First-principles data

* Sc2In2S [R-3m]: r²SCAN hyperbolic bandwidth 0.00 eV, absorptive part ε_2 of the interband dielectric function averaged from 800 to 2500 nm 29
* SrLa5Ag6 [Cmmm]: r²SCAN hyperbolic bandwidth 0.00 eV, absorptive part ε_2 of the interband dielectric function averaged from 800 to 2500 nm 24
* Au6Ga3Sr2 [No. 167]: r²SCAN hyperbolic bandwidth 0.00 eV, absorptive part ε_2 of the interband dielectric function averaged from 800 to 2500 nm 53
* Sr3Rh2Pd2Sb4 [P-3m1]: r2SCAN+rVV10 hyperbolic bandwidth 0.22 eV, absorptive part ε_2 of the interband dielectric function averaged from 800 to 2500 nm 18
* AuGaNbTi [No. 47]: r²SCAN hyperbolic bandwidth 0.00 eV, absorptive part ε_2 of the interband dielectric function averaged from 800 to 2500 nm 44
* CuLa3Zn3 [No. 44]: r²SCAN hyperbolic bandwidth 0.00 eV, absorptive part ε_2 of the interband dielectric function averaged from 800 to 2500 nm 50
* BaPdGaGe2 [I-4m2]: r²SCAN hyperbolic bandwidth 0.00 eV, absorptive part ε_2 of the interband dielectric function averaged from 800 to 2500 nm 35
* AlCu6Si [No. 25]: r²SCAN hyperbolic bandwidth 0.00 eV, absorptive part ε_2 of the interband dielectric function averaged from 800 to 2500 nm 32
* Rh2GaSi [P4/mmm]: r²SCAN hyperbolic bandwidth 0.00 eV, absorptive part ε_2 of the interband dielectric function averaged from 800 to 2500 nm 33
* AgLa4Zn3 [No. 123]: r²SCAN hyperbolic bandwidth 0.00 eV, absorptive part ε_2 of the interband dielectric function averaged from 800 to 2500 nm 35
* Ag2MgZn [No. 123]: r²SCAN hyperbolic bandwidth 0.00 eV, absorptive part ε_2 of the interband dielectric function averaged from 800 to 2500 nm 9.7
* CuGa4Zn [No. 140]: r²SCAN hyperbolic bandwidth 0.00 eV, absorptive part ε_2 of the interband dielectric function averaged from 800 to 2500 nm 79
* In4I4Br [C2/m]: r2SCAN+rVV10 hyperbolic bandwidth 0.00 eV, absorptive part ε_2 of the interband dielectric function averaged from 800 to 2500 nm 4.5
* CuMg3PdRhY3 [No. 174]: r²SCAN hyperbolic bandwidth 0.00 eV, absorptive part ε_2 of the interband dielectric function averaged from 800 to 2500 nm 43
* Ca2GaMg3 [No. 8]: r²SCAN hyperbolic bandwidth 0.00 eV, absorptive part ε_2 of the interband dielectric function averaged from 800 to 2500 nm 53
* Ba2Ga3MgPd4 [No. 115]: r²SCAN hyperbolic bandwidth 0.00 eV, absorptive part ε_2 of the interband dielectric function averaged from 800 to 2500 nm 35
* AuIn5Y [No. 123]: r²SCAN hyperbolic bandwidth 0.00 eV, absorptive part ε_2 of the interband dielectric function averaged from 800 to 2500 nm 49
* SrMg4Cu [Pmma]: r²SCAN hyperbolic bandwidth 0.00 eV, absorptive part ε_2 of the interband dielectric function averaged from 800 to 2500 nm 38
* Nb4RhTa5 [No. 123]: r²SCAN hyperbolic bandwidth 0.00 eV, absorptive part ε_2 of the interband dielectric function averaged from 800 to 2500 nm 49
* Sc3Ag4Al4 [Immm]: r²SCAN hyperbolic bandwidth 0.00 eV, absorptive part ε_2 of the interband dielectric function averaged from 800 to 2500 nm 37
* Ti2Cu4Zn [Immm]: r²SCAN hyperbolic bandwidth 0.00 eV, absorptive part ε_2 of the interband dielectric function averaged from 800 to 2500 nm 47
* AuGaSc [No. 187]: r²SCAN hyperbolic bandwidth 0.00 eV, absorptive part ε_2 of the interband dielectric function averaged from 800 to 2500 nm 27
* AgAl4 [No. 139]: r²SCAN hyperbolic bandwidth 0.00 eV, absorptive part ε_2 of the interband dielectric function averaged from 800 to 2500 nm 70
* Cu2PdSc4Zn [No. 166]: r²SCAN hyperbolic bandwidth 0.00 eV, absorptive part ε_2 of the interband dielectric function averaged from 800 to 2500 nm 26
* In5LaPt [No. 123]: r²SCAN hyperbolic bandwidth 0.00 eV, absorptive part ε_2 of the interband dielectric function averaged from 800 to 2500 nm 31
* Mg5Pd6Ti [No. 65]: r²SCAN hyperbolic bandwidth 0.00 eV, absorptive part ε_2 of the interband dielectric function averaged from 800 to 2500 nm 39
* Cu2Rh7Y3 [No. 166]: r²SCAN hyperbolic bandwidth 0.00 eV, absorptive part ε_2 of the interband dielectric function averaged from 800 to 2500 nm 65
* PtSi2Sr [No. 63]: r²SCAN hyperbolic bandwidth 0.00 eV, absorptive part ε_2 of the interband dielectric function averaged from 800 to 2500 nm 22
* LaYCoCu [Amm2]: r²SCAN hyperbolic bandwidth 0.00 eV, absorptive part ε_2 of the interband dielectric function averaged from 800 to 2500 nm 38
* Ti8Ge2C3N3 [P-3m1]: r²SCAN hyperbolic bandwidth 0.00 eV, absorptive part ε_2 of the interband dielectric function averaged from 800 to 2500 nm 42
* Bi2Pd3Sb2 [No. 12]: r²SCAN hyperbolic bandwidth 0.00 eV, absorptive part ε_2 of the interband dielectric function averaged from 800 to 2500 nm 53
* Co3Fe4 [No. 160]: r²SCAN hyperbolic bandwidth 0.00 eV, absorptive part ε_2 of the interband dielectric function averaged from 800 to 2500 nm 26